Computed values

When a (001)-oriented surface of AuCuSn₂ (No. 58) (8.6 Å thick film) is calculated with PBEsol, the ⟨dNN⟩ is 2.663 Å, the vertical distance between the film's topmost and bottommost nuclei is 6.542 Å and the shortest nearest-neighbor distance is 2.614 Å. When a neutral Mo-on-Se antisite defect in ordered MoS₁.₅Se₀.₅ (No. 187) (36-site supercell, all Δμ = 0 relative to the elemental phases) is calculated with rev-vdW-DF2, the formation enthalpy is 4.52 eV. When the (10-10) surface of Cu2Al3 (P-3m1) (3.6 Å film) is calculated with PBE, the ⟨dNN⟩ is 2.504 Å, the vertical distance between the film's topmost and bottommost nuclei is 2.373 Å and the shortest nearest-neighbor distance is 2.504 Å. We ran LAK on a (100)-oriented surface of LiC (No. 71) (7.3 Å thick film) and found that its electron affinity (EA) is 2.27 eV. We ran r²SCAN on a (110)-oriented surface of gallium phosphide (GaP) (9.7 Å thick film) (remark: doubtful: it includes the strain energy of another functional's geometry) and found that its E_surf is 0.92 J m-2. As measured, it has a surface energy of 1.5 J/m² (single crystal, (110) face, indentation bend fracture). We ran PBEsol on Al₃Ga₃As₄P₂ (No. 8) and found that its volume is 21.9 Å3/atom. We ran PET-OMat-S (machine-learned potential) on a neutral Se vacancy (next to 2 Ta and 1 Zr) in a sheet of HfZrTaSe6 (27-atom cell, from the pure elements) and found that its formation enthalpy is 2.39 eV. We ran PBE+D3(BJ) on a freestanding sheet of InSbSTe₂ (No. 160) (2-layer stack) (remark: doubtful) and found that its ionization energy is 5.78 eV. We ran SevenNet-l3i5 (machine-learned potential) on GeWO₅ (No. 8) and found that its highest phonon frequency at q = 0 for the cell used in the calculation is 999.9 cm⁻¹. When the (11-20) surface of TlAlPAs (P3m1) (4.1 Å film) is calculated with HSE06+D3(BJ), the electron affinity (EA) is 3.56 eV. We ran PBE on Ta substituting for Nb in NbAs (P-6m2) (1 in 18) and found that its N(E) within ~0.4 eV of EF is 0.286 states/eV per atom. When a Cl-for-Se substitution (site 3 of 4) in ordered Hf₀.₇₅Zr₀.₂₅Se₂ (No. 164) (substitution level 1/24) is calculated with SevenNet-l3i5+D3(BJ) (machine-learned potential), the substitutional energy is -0.75 eV.